Computed values

- Pd2Ni5 (C2/m): PBEsol closest atom–atom distance 2.505 Å
- iron(II) iodide (No. 164), neutral point defect H_i, 24-atom cell, I-rich growth conditions: rev-vdW-DF2 formation energy 0.80 eV
- SnGeSeTe (No. 160), (11-20)-oriented surface, thickness t = 4.2 Å: HSE06@PBE EA 3.66 eV
- ruthenium aluminide (No. 123), (001) biaxial strain, ε∥ = +3%: PBEsol density of states within about 0.4 eV of the Fermi energy 0.759 states/eV per atom
- NaLiGa2Te4 (No. 82), (100)-oriented surface, thickness t = 10.1 Å: PBEsol ionization potential (IP) 5.26 eV
- CaIn2As2 (No. 194), neutral point defect Li_i, 30-atom simulation cell, with respect to the elemental phases: PBE formation energy 0.05 eV
- PbSn3O4, two-dimensional crystal: PBEsol a 5.404 Å, thickness t measured between outermost atomic centres 2.450 Å
- Nb5VN6 (No. 174): r2SCAN formation energy from the elements -1.33 eV per atom
- Fe3W (No. 225): PBEsol net magnetic moment μ 1.34 μB per atom
- CdZnP2S6 (C2): PET-OMat-S+D3(BJ) (machine-learned potential) volume 20.6 A^3/atom
- rock-salt lithium hydride, point defect Ni_Li, doped with 6.25% nickel: AM05 total magnetic moment per cell 0.938 μ_B, highest spin moment of any atom 0.632 μ_B
- tungsten mononitride (No. 186), point defect B_N, substituted fraction x = 1/18: PBEsol a 2.912 Å, unit cell dimension c 6.358 Å, average distance from the dopant site to its 4 nearest neighbors 2.367 Å, volume change per atom 0.679 %
- Pt3Te4S2 (No. 146): PBE (remark: doubtful: it includes the strain energy of another functional's geometry) formation energy from the elements -0.28 eV per atom
- Fe2CoNi (No. 123): PBEsol (remark: doubtful: the cell is unstable against strain in DFT) second-order elastic constant C11 213.6 GPa, second-order elastic constant C12 229.2 GPa, second-order elastic constant C13 191.4 GPa, second-order elastic constant C33 238.3 GPa, second-order elastic constant C44 120.3 GPa
- zinc-blende cadmium selenide, neutral point defect Cd_i, 32-atom cell, Se-rich growth conditions: rSCAN (remark: doubtful: it includes the strain energy of another functional's geometry) formation energy 3.89 eV
- ordered K0.5Na0.5Au (No. 123), (110)-oriented surface, thickness t = 8.0 Å: LDA (remark: doubtful: it includes the strain energy of another functional's geometry) surface energy γ 0.36 J/m²